We ran GGA-PBE on Ti3CuAl2 [P2/m] (+2% biaxial strain in the (001) plane) and found that its density of states within about 0.2 eV of the Fermi level is 1.008 states/eV per atom, its spin polarisation near the Fermi level is -3.15 %, its largest spin moment on one atom is 0.306 μB, its energy relative to the unstrained cell is 8.150 meV/atom and its mean in-plane stress, positive in tension is 4.139 GPa.
When Al1 Ga2 Gd1 O6 [Cm, No. 8] is calculated with GGA-PBEsol, the largest spin moment on one atom is 6.777 μB.